## HfRhSi (Pnma), dilute Sr solute
r2SCAN results
solution energy of Sr: 1.36 eV
strontium solution energy E$_{sol}$ at saturation: 2.20 eV
Sr-induced volume change per dopant atom: 10.8 Å^3

## NbTa$_{5}$C$_{6}$ (C2/m), Sr at infinite dilution
r2SCAN results
solution energy of Sr: 2.96 eV
strontium solution energy E$_{sol}$ at saturation: 3.24 eV
Sr-induced volume change per dopant atom: 9.8 Å^3

## Hf$_{3}$ScN (Pmn2$_{1}$), Sr at infinite dilution
PBEsol results
solution energy of Sr: 2.41 eV
strontium solution energy E$_{sol}$ at saturation: 2.41 eV
Sr-induced volume change per dopant atom: 9.5 Å^3

## Ta$_{5}$HfC$_{5}$ (C2/m), Sr at infinite dilution
r2SCAN results
solution energy of Sr: 3.17 eV
strontium solution energy E$_{sol}$ at saturation: 3.17 eV
Sr-induced volume change per dopant atom: 11.9 Å^3